At the vdW-DF3-opt1 level, a (101) film of Sr2Sb2Te (about 12 Å thick (on the ordered crystal's own axes), with Bi for the outermost Sb) shows an electron affinity of 2.69 eV. According to HSE06+D3(BJ), a two-dimensional structure of Sb$_{6}$S$_{4}$Te$_{5}$ (space group Cm) (2 monolayers) (remark: doubtful) has an electron affinity of 4.23 eV. At the PBEsol level, the (010) surface of CaLaAgTe3 (space group P21/m) (4.3 Å film) shows an electron affinity of 3.76 eV. According to r2SCAN+D3(BJ), a two-dimensional structure of SnPtS$_{2}$Se$_{2}$ (space group Cm) (4 monolayers) (remark: doubtful) has an electron affinity of 4.67 eV. At the HSE06 level, the (010) ordered Cd$_{0.8}$Hg$_{0.2}$S$_{0.6}$Se$_{0.4}$ surface (space group R3m) (d$_{slab}$ = 4.2 Å) shows an electron affinity of 3.64 eV. At the HISS+SOC level, S$_\text{Se}$ (site 1 of 2) in a sheet of ReSeTe (site fraction 1/12) (remark: doubtful) shows an electron affinity of 3.69 eV. According to HISS, the (010) YHOSe surface (space group P2$_{1}$/m) (d$_{slab}$ = 9.9 Å) has an electron affinity of 1.80 eV. At the r²SCAN level, the (010) RbNa$_{2}$Bi surface (space group Pmmn) (d$_{slab}$ = 10.8 Å) shows an electron affinity of 2.30 eV. According to vdW-DF-cx, the (11-20) surface of BaTiF6 (space group R-3m) (11.1 Å film) has an electron affinity of 4.39 eV. At the r²SCAN level, a two-dimensional structure of TaMoReS$_{6}$ shows an electron affinity of 4.59 eV. According to AM05, the (010) Mg$_{2}$AgInS$_{4}$ surface (space group Cm) (d$_{slab}$ = 6.1 Å) has an electron affinity of 4.05 eV. According to PBEsol, the (11$\bar{2}$0) CuGeAsSe surface (space group R3m) (d$_{slab}$ = 3.9 Å) has an electron affinity of 4.30 eV. At the SCAN+rVV10 level, the (001) Zn$_{2}$ZrF$_{8}$ surface (space group C2/m) (d$_{slab}$ = 8.5 Å) shows an electron affinity of 3.22 eV. At the LDA level, the (001) surface of RbI3 (space group Pnma) (14.7 Å film) shows an electron affinity of 4.31 eV. According to PBEsol, the (010) surface of BaMg2S3 (space group Immm) (7.7 Å film) has an electron affinity of 3.04 eV. According to HSE06, the (11$\bar{2}$0) ordered In$_{0.25}$Al$_{0.75}$As$_{0.5}$Sb$_{0.5}$ surface (space group P3m1) (d$_{slab}$ = 4.2 Å) has an electron affinity of 3.53 eV.